Computed values

We ran HSE12s on a (111) slab of Pd6Zn2B (around 9 Å in thickness, indices relative to the ordered structure's axes, outermost Pd exchanged for Pt) (remark: doubtful) and found that its E_vac − E_F is 5.4 eV.
When the (0001) Fe3Ni surface (R-3m) (thickness t = 5.7 Å) is calculated with PBEsol+SOC, the E_vac − E_F is 4.2 eV.
We ran r2SCAN on the (10-10) surface of TiFeP (P-62m) (5.1 Å film) (remark: doubtful) and found that its E_vac − E_F is 3.7 eV.
We ran LDA on the (010) Mg3Ga2Al surface (Ibam) (thickness t = 21.3 Å) and found that its E_vac − E_F is 3.4 eV.